Formula & Space group & Method & Result \\
\hline
orthorhombic Na2LiVS4 & Pmn21, No. 31 & r2SCAN meta-GGA & calculated bandgap 1.48 eV \\
orthorhombic Sr3Zn2Al2 & Pbcm, No. 57 & r2SCAN meta-GGA & per-atom electron population of the occupied Zn(3d) states 10; Zn 3d-band center vs. E_F (occupied states) -7.40 eV; per-atom electron population of the occupied Al(3p) states 3.5; Al 3p-band center vs. E_F (occupied states) -1.50 eV \\
monoclinic Li2CuCoF6 & P21/c, No. 14 & r2SCAN+U & max. atomic-sphere spin moment m_s 2.62 Bohr magnetons; splitting between spin-up and spin-down bands averaged over the top 1 eV of filled states 0.011 eV; mean spin-splitting energy over the first 1 eV of the unoccupied bands 0.005 eV; ΔE (lowest non-altermagnetic order minus lowest altermagnetic order) 0.1 meV per magnetic atom \\
cubic ScMgIrPt & F-43m, No. 216 & r2SCAN meta-GGA & per-atom electron population of the occupied Sc(3d) states 1.9; Sc 3d-band center vs. E_F (occupied states) -3.11 eV; per-atom electron population of the occupied Ir(5d) states 8.3; Ir 5d-band center vs. E_F (occupied states) -2.72 eV; per-atom electron population of the occupied Pt(5d) states 9.1; Pt 5d-band center vs. E_F (occupied states) -3.92 eV \\